Computed values

r2SCAN+rVV10, for one domain at 0 K predicts that wurtzite magnesium telluride [P63mc, no. 186] has a size of the longitudinal piezoelectric coefficient d along c of 7.3 pC/N.
r2SCAN gives Ag2NiPdSr4 [P-6m2, no. 187] a net magnetic moment of 0.00 μB/atom.